DFT results

HSE06 on r2SCAN geometries predicts that a recoiling Mo atom in MoS2 (2H polytype, bonded to 6 S, 150-atom cell at 0 K, at r2SCAN+rVV10's lattice, kicked along [1 -0.71 -0.29 -0.73], 24° from pointing at a bonded neighbour, on a line that passes 1.0 Å from the S atom 2.2 Å ahead, one trajectory after a recoil of 20.6 eV) (remark: not checked against measurements) has a maximum potential energy along the trajectory relative to the perfect crystal of 17.54 eV.
PBEsol on r2SCAN geometries gives a lattice O atom given an initial recoil energy in InGaZnO₄ (layered, Ga/Zn-ordered structure, axes b < a < c, bonded to 2 Ga and 2 Zn, 182-atom cell at 0 K, kicked about 3° off the line of one of its bonds, towards that neighbour, 3° from pointing at a bonded neighbour, 82° from the c axis, on a line that passes 0.1 Å from the Ga atom 1.9 Å ahead, one trajectory after a recoil of 35.7 eV) (remark: not checked against measurements; may be off, as a trajectory didn't conserve energy well) a maximum potential energy along the trajectory relative to the perfect crystal of 28.73 eV.
HSE06 on r2SCAN geometries predicts that a lattice Te atom given an initial recoil energy in Sb₂Te₃ (tetradymite structure, 3 bonded Sb neighbours, 140-atom simulation cell, 0 K, lattice from r2SCAN+rVV10, PKA velocity along [-0.48 1 -0.52 -0.01], misaligned 46° from the nearest bond direction, straight-line closest approach 0.2 Å to the Te atom 4.3 Å downstream, single MD trajectory after a 14.3 eV recoil) (remark: not checked against measurements) has a maximum potential energy along the trajectory relative to the perfect crystal of 9.36 eV.
r2SCAN molecular dynamics predicts that a recoiling Al atom in AlN (P63mc) (wurtzite structure, bonded to 4 N, 192-atom cell at 0 K, kicked along [-0.73 1 -0.27 -0.28], 43° from pointing at a bonded neighbour, on a line that passes 1.0 Å from the N atom 3.5 Å ahead, one trajectory after a recoil of 88.7 eV) has an excess potential energy over the defect-free crystal at t = 3.13 fs of 6.38 eV, an excess potential energy over the defect-free crystal at t = 4.96 fs of 11.56 eV, an excess potential energy over the defect-free crystal at t = 7.36 fs of 15.89 eV, an excess potential energy over the defect-free crystal at t = 10.92 fs of 31.73 eV, an excess potential energy over the defect-free crystal at t = 16.32 fs of 33.14 eV and an excess potential energy over the defect-free crystal at t = 24.09 fs of 34.42 eV.
PBEsol on r2SCAN geometries predicts that a lattice B atom given an initial recoil energy in BN (hexagonal BN structure, atom with 3 N neighbours, 192 atoms at 0 K, lattice from r2SCAN+rVV10, recoil direction [0.82 0.18 -1 0.92] (69° from a bond), passing 0.7 Å from the B atom 4.3 Å along the path, one run with a 35.7 eV recoil) (remark: not checked against measurements) has a maximum potential energy along the trajectory relative to the perfect crystal of 26.59 eV.
r2SCAN molecular dynamics predicts that a lattice Si atom given an initial recoil energy in Si₂N₂O (sinoite structure, axes c < b < a, bonded to 3 N and 1 O, 200-atom cell at 0 K, recoil about 3° off [100] and 59° from pointing at a bonded neighbour, passing 1.5 Å from the N atom 0.9 Å ahead, single trajectory at 51.4 eV) has an excess potential energy over the defect-free crystal at t = 36.26 fs of 31.73 eV, an excess potential energy over the defect-free crystal at t = 55.27 fs of 36.07 eV, an excess potential energy over the defect-free crystal at t = 83.15 fs of 39.05 eV, an excess potential energy over the defect-free crystal at t = 123.01 fs of 34.59 eV, an excess potential energy over the defect-free crystal at t = 184.8 fs of 31.11 eV and an excess potential energy over the defect-free crystal at t = 276.53 fs of 27.94 eV.
r²SCAN gives a lattice Ga atom given an initial recoil energy in ordered In₀.₅Ga₀.₅As (ZB with CuAu ordering, 4 As nearest neighbours, 144-atom cell, 0 K, PKA direction [0.32 -1 -0.62], 23° off the nearest-neighbour bond, straight-line miss distance 1.0 Å at the As atom 2.3 Å ahead, single run at 24.8 eV) (remark: not checked against measurements) a maximum potential energy along the trajectory relative to the perfect crystal of 20.15 eV.
r2SCAN molecular dynamics gives a recoiling Ga atom in GaN (P63mc) (wurtzite structure, bonded to 4 N, 192-atom cell at 0 K, kicked along [-0.52 1 -0.48 0.13], 41° from pointing at a bonded neighbour, on a line that passes 0.5 Å from the Ga atom 3.2 Å ahead, one trajectory after a recoil of 46.9 eV) an excess potential energy over the defect-free crystal at t = 59.12 fs of 31.31 eV, an excess potential energy over the defect-free crystal at t = 87.86 fs of 33.71 eV, an excess potential energy over the defect-free crystal at t = 128.75 fs of 36.38 eV, an excess potential energy over the defect-free crystal at t = 194.39 fs of 30.59 eV, an excess potential energy over the defect-free crystal at t = 291.94 fs of 29.30 eV and an excess potential energy over the defect-free crystal at t = 434.96 fs of 26.23 eV.
r2SCAN molecular dynamics predicts that a recoiling F atom in AlF3 (α-AlF3 structure, bonded to 2 Al, 176-atom cell at 0 K, kicked about 3° off [11-20], 39° from pointing at a bonded neighbour, on a line that passes 0.2 Å from the F atom 4.8 Å ahead, one trajectory after a recoil of 22.6 eV) has an excess potential energy over the defect-free crystal at t = 2.97 fs of 1.82 eV, an excess potential energy over the defect-free crystal at t = 4.46 fs of 4.28 eV, an excess potential energy over the defect-free crystal at t = 6 fs of 6.83 eV, an excess potential energy over the defect-free crystal at t = 9.4 fs of 8.81 eV, an excess potential energy over the defect-free crystal at t = 13.51 fs of 8.83 eV and an excess potential energy over the defect-free crystal at t = 19.87 fs of 9.45 eV.
r2SCAN molecular dynamics predicts that a recoiling As atom in AlAs (F-43m) (bonded to 4 Al, 144-atom cell at 0 K, kicked along [1 0.08 0.09], 55° from pointing at a bonded neighbour, on a line that passes 1.5 Å from the Al atom 4.5 Å ahead, one trajectory after a recoil of 14.3 eV) has an excess potential energy over the defect-free crystal at t = 60.81 fs of 9.26 eV, an excess potential energy over the defect-free crystal at t = 92.33 fs of 11.29 eV, an excess potential energy over the defect-free crystal at t = 136.15 fs of 11.60 eV, an excess potential energy over the defect-free crystal at t = 204.33 fs of 11.03 eV and an excess potential energy over the defect-free crystal at t = 301.72 fs of 10.86 eV.
r²SCAN gives a lattice P atom given an initial recoil energy in GaP (F4̄3m, cubic) (4-fold coordinated by Ga, 144 atoms in the cell, 0 K, knock-on direction ≈3° from [111] and 68° from an outward bond vector, Ga atom 4.0 Å ahead and 2.0 Å off that line, one run with recoil energy 11.9 eV) (remark: not checked against measurements) a maximum potential energy along the trajectory relative to the perfect crystal of 10.44 eV.
r2SCAN molecular dynamics gives a lattice Ga atom given an initial recoil energy in GaSb (F4̄3m, cubic) (struck atom bonded to 4 Sb, 15.7 eV transferred, single event, 144 atoms per cell, 0 K, initial momentum along [-1 -0.72 0.65], 11° off the direction to a bonded atom, Sb lying 2.6 Å downrange at a lateral offset of 0.5 Å) (remark: the pseudopotentials are a few % off in the closest collision) an excess potential energy over the defect-free crystal at t = 57.52 fs of 5.70 eV, an excess potential energy over the defect-free crystal at t = 88.48 fs of 7.60 eV, an excess potential energy over the defect-free crystal at t = 134.47 fs of 10.58 eV, an excess potential energy over the defect-free crystal at t = 194.47 fs of 12.14 eV, an excess potential energy over the defect-free crystal at t = 292.17 fs of 11.84 eV and an excess potential energy over the defect-free crystal at t = 435.47 fs of 9.29 eV.
HSE06 on r2SCAN geometries predicts that a lattice Si atom given an initial recoil energy in SiO₂ (α-quartz prototype, PKA CN = 4 (O), N = 180 atoms, T = 0 K, v_0 along [-0.06 -0.94 1 0.29], 48° to a PKA→neighbor bond, impact parameter b = 1.2 Å for O 1.1 Å downrange, E_PKA = 35.7 eV, single run) (remark: not checked against measurements) has a maximum potential energy along the trajectory relative to the perfect crystal of 30.81 eV.
HSE06 on r2SCAN geometries predicts that a recoiling C atom in SiC (P63mc) (4H polytype, on one of the polytype's inequivalent sites, bonded to 4 Si, 192-atom cell at 0 K, kicked about 3° off [000-1], 3° from pointing at a bonded neighbour, on a line that passes 0.1 Å from the Si atom 1.9 Å ahead, one trajectory after a recoil of 97.2 eV) (remark: not checked against measurements) has a maximum potential energy along the trajectory relative to the perfect crystal of 71.78 eV.
HSE06 on r2SCAN geometries predicts that a lattice W atom given an initial recoil energy in WS₂ (2H, bonded to 6 S, 150 atoms at 0 K, r2SCAN+rVV10 lattice, kick [-1 0.52 0.48 0.11], 36° off bond, 0.9 Å impact parameter with the W atom 3.0 Å ahead, one run after a 35.7 eV kick) (remark: not checked against measurements) has a maximum potential energy along the trajectory relative to the perfect crystal of 28.18 eV.
r2SCAN molecular dynamics predicts that a recoiling W atom in WSe2 (2H polytype, bonded to 6 Se, 150-atom cell at 0 K, at r2SCAN+rVV10's lattice, kicked along [1 -0.71 -0.29 -0.73], 24° from pointing at a bonded neighbour, on a line that passes 1.0 Å from the Se atom 2.3 Å ahead, one trajectory after a recoil of 27.1 eV) has an excess potential energy over the defect-free crystal at t = 9.45 fs of 3.22 eV, an excess potential energy over the defect-free crystal at t = 14.04 fs of 6.72 eV, an excess potential energy over the defect-free crystal at t = 19.18 fs of 9.90 eV, an excess potential energy over the defect-free crystal at t = 27.89 fs of 8.93 eV, an excess potential energy over the defect-free crystal at t = 43.15 fs of 9.81 eV and an excess potential energy over the defect-free crystal at t = 63.25 fs of 14.15 eV.